| Crystal | Space group | Case | Method | Remark | Volume per atom [Å3/atom] |
|---|---|---|---|---|---|
| Al3 As4 In2 P1 | I-4m2 | at a pressure of 4 GPa | PBEsol | - | 23.0 |
| Hg3 K6 O1 | C2/m | - | PBEsol | - | 36.3 |
| Al3 Ga1 N3 Sb1 | Cm | - | LDA | - | 15.2 |
| Al3 Y2 Zn1 | P3m1 | - | r²SCAN+SOC | - | 20.8 |
| C4 Mo1 Si2 W1 | P3m1 | - | r²SCAN+SOC | - | 11.5 |
| Co4 Ga3 Mn1 | R-3m | -2.4% biaxial strain parallel to (0001) | HSE06 | doubtful: the run may have ended in a false, metastable or unconverged electronic or spin state | 12.7 |
| TlScF6 | R-3 | +1.2% uniaxial strain along [0001] | PBEsol | - | 16.2 |
| Cu4 W1 | I4/mmm | - | PET-MAD-S 1.6 (machine-learned potential) | - | 12.4 |
| NbRh3In2 | P4/mmm | - | HSE06 | - | 16.1 |
| PbSe2 | I4/mcm | +0.75% biaxial strain in the (001) plane | LDA | - | 25.5 |
| Ag1 Al1 C4 N4 | P-43m | - | vdW-DF3-opt2 | - | 23.3 |
| P2 Sc1 V2 Zr1 | I4mm | - | r2SCAN | - | 15.3 |